According to PBE0-D3(BJ)//ωB97X-D3(BJ), the gas-phase oxidative addition of SiH2Cl2 to Cu(acac) to form CuH(SiHCl2)(acac) (acac: acetylacetonate) (remark: the same calculation in ωB97M-V missed its lab check on activation energies; a lower saddle may exist) has an activation enthalpy at 298 K (from separated reactants, triplet path) of 180.5 kJ/mol.
At the HSE level, the Ar_{i} defect in rhombohedral Bi2Se3 (remark: the guest may have taken a host atom's site) shows a distance from the Ar atom to its nearest neighbour, Bi (charge +2) of 3.35 Å.